r2SCAN+rVV10 run on Si(100)-(2×1) with the dangling bond of each dimer atom saturated by H, band of the antisymmetric C-H stretch of CH3 bonded to N (the higher in wavenumber of 2 such; one mode per cell) at the reacting site after the step Si-H* + Hf(NEtMe)4 → Si-Hf(NEtMe)3* + HNEtMe, computational cell 1.2 nm² in area (remark: the product may have lower forms) finished: mean bond length ⟨r⟩ of the stretching bonds = 1.094 Å, longitudinal interatomic force constant (Cartesian IFC) of the bond = 29.5 eV/Å²